DFT results

According to Boltzmann equation in r2SCAN, CdAlSbTe (Pmn21) (temperature: 300) has a Tr(κL)/3 (r2SCAN, T = 300 K) of 5.35 W/mK, a minimum over directions of the lattice thermal conductivity κl at room temperature from r2SCAN Boltzmann transport of 4.28 W/mK, a highest-to-lowest directional ratio of lattice thermal conductivity κl at room temperature obtained by solving the BTE with r2SCAN force constants of 1.54, an average frequency-normalised phonon linewidth at room temperature (Boltzmann transport, r2SCAN) of 1.06 % and a r2SCAN BTE coherent share of κ_lat at room temperature of 0.79 %.
According to Boltzmann equation in r2SCAN, tetragonal ordered Mg₀.₅Hg₀.₅Te (I-42d) (temperature: 300) has a Tr(κL)/3 (r2SCAN, T = 300 K) of 0.799 W/mK, a minimum over directions of the lattice thermal conductivity κl at room temperature from r2SCAN Boltzmann transport of 0.79 W/mK, a highest-to-lowest directional ratio of lattice thermal conductivity κl at room temperature obtained by solving the BTE with r2SCAN force constants of 1.04, an average frequency-normalised phonon linewidth at room temperature (Boltzmann transport, r2SCAN) of 4.46 % and a r2SCAN BTE coherent share of κ_lat at room temperature of 10.39 %.
At the Boltzmann equation in r2SCAN level, monoclinic Hf₂TiO₆ (C2/c) (temperature: 300) shows a Tr(κL)/3 (r2SCAN, T = 300 K) of 4.97 W/mK, a minimum over directions of the lattice thermal conductivity κl at room temperature from r2SCAN Boltzmann transport of 4.32 W/mK, a highest-to-lowest directional ratio of lattice thermal conductivity κl at room temperature obtained by solving the BTE with r2SCAN force constants of 1.34, an average frequency-normalised phonon linewidth at room temperature (Boltzmann transport, r2SCAN) of 2.63 % and a r2SCAN BTE coherent share of κ_lat at room temperature of 14.86 %.
According to Boltzmann equation in r2SCAN, Al2SeO6 (P42/mnm) (temperature: 300) has a Tr(κL)/3 (r2SCAN, T = 300 K) of 37.82 W/mK, a minimum over directions of the lattice thermal conductivity κl at room temperature from r2SCAN Boltzmann transport of 35.52 W/mK, a highest-to-lowest directional ratio of lattice thermal conductivity κl at room temperature obtained by solving the BTE with r2SCAN force constants of 1.19, an average frequency-normalised phonon linewidth at room temperature (Boltzmann transport, r2SCAN) of 0.63 % and a r2SCAN BTE coherent share of κ_lat at room temperature of 1.43 %.
At the Boltzmann equation in r2SCAN+rVV10 level, ZnSe2 (P-421m) (temperature: 300) (remark: relaxed again to a c axis 7% shorter than its try's) shows a Tr(κL)/3 (r2SCAN, T = 300 K) of 3.74 W/mK, a minimum over directions of the lattice thermal conductivity κl at room temperature from r2SCAN Boltzmann transport of 1.53 W/mK, a highest-to-lowest directional ratio of lattice thermal conductivity κl at room temperature obtained by solving the BTE with r2SCAN force constants of 3.17, an average frequency-normalised phonon linewidth at room temperature (Boltzmann transport, r2SCAN) of 1.11 % and a r2SCAN BTE coherent share of κ_lat at room temperature of 1.59 %.
At the Boltzmann equation in r2SCAN level, orthorhombic AlSiCN (Pmn2₁) (temperature: 300) shows a Tr(κL)/3 (r2SCAN, T = 300 K) of 255.4 W/mK, a minimum over directions of the lattice thermal conductivity κl at room temperature from r2SCAN Boltzmann transport of 234.45 W/mK, a highest-to-lowest directional ratio of lattice thermal conductivity κl at room temperature obtained by solving the BTE with r2SCAN force constants of 1.26, a mean phonon Γ/ω (r2SCAN, 300 K) of 0.2 % and a r2SCAN BTE coherent share of κ_lat at room temperature of 0.04 %.
According to Boltzmann equation in r2SCAN, tetragonal Zn₂GeTe₄ (I-4) (temperature: 300) has a Tr(κL)/3 (r2SCAN, T = 300 K) of 4.78 W/mK, a minimum over directions of the lattice thermal conductivity κl at room temperature from r2SCAN Boltzmann transport of 3.75 W/mK, a highest-to-lowest directional ratio of lattice thermal conductivity κl at room temperature obtained by solving the BTE with r2SCAN force constants of 1.41, an average frequency-normalised phonon linewidth at room temperature (Boltzmann transport, r2SCAN) of 1.00 % and a r2SCAN BTE coherent share of κ_lat at room temperature of 0.97 %.
According to Boltzmann equation in r2SCAN, tetragonal Cd₃BeTe₄ (I-42m) (temperature: 300) has a Tr(κL)/3 (r2SCAN, T = 300 K) of 4.4 W/mK, a minimum over directions of the lattice thermal conductivity κl at room temperature from r2SCAN Boltzmann transport of 3.88 W/mK, a highest-to-lowest directional ratio of lattice thermal conductivity κl at room temperature obtained by solving the BTE with r2SCAN force constants of 1.19, an average frequency-normalised phonon linewidth at room temperature (Boltzmann transport, r2SCAN) of 1.10 % and a r2SCAN BTE coherent share of κ_lat at room temperature of 1.89 %.
At the Boltzmann equation in r2SCAN level, tetragonal NaGd₄S₅ (I4/m) (temperature: 300) (remark: without scattering by electrons or spins; metallic, and in good metals electrons carry most of the heat; the lattice part leaves out scattering by electrons, so may be too high) shows a Tr(κL)/3 (r2SCAN, T = 300 K) of 24.99 W/mK, a minimum over directions of the lattice thermal conductivity κl at room temperature from r2SCAN Boltzmann transport of 21.90 W/mK and a highest-to-lowest directional ratio of lattice thermal conductivity κl at room temperature obtained by solving the BTE with r2SCAN force constants of 1.42.
According to Boltzmann equation in r2SCAN, orthorhombic ZnBeO₂ (Pna2₁) (temperature: 300) has a Tr(κL)/3 (r2SCAN, T = 300 K) of 22.9 W/mK, a minimum over directions of the lattice thermal conductivity κl at room temperature from r2SCAN Boltzmann transport of 20.73 W/mK, a highest-to-lowest directional ratio of lattice thermal conductivity κl at room temperature obtained by solving the BTE with r2SCAN force constants of 1.16, an average frequency-normalised phonon linewidth at room temperature (Boltzmann transport, r2SCAN) of 0.91 % and a r2SCAN BTE coherent share of κ_lat at room temperature of 1.61 %.
According to Boltzmann equation in r2SCAN, Ga2AlAsSe3 (P1) (temperature: 300) has a Tr(κL)/3 (r2SCAN, T = 300 K) of 9.7 W/mK, a minimum over directions of the lattice thermal conductivity κl at room temperature from r2SCAN Boltzmann transport of 9.10 W/mK, a highest-to-lowest directional ratio of lattice thermal conductivity κl at room temperature obtained by solving the BTE with r2SCAN force constants of 1.17, an average frequency-normalised phonon linewidth at room temperature (Boltzmann transport, r2SCAN) of 0.74 % and a r2SCAN BTE coherent share of κ_lat at room temperature of 0.45 %.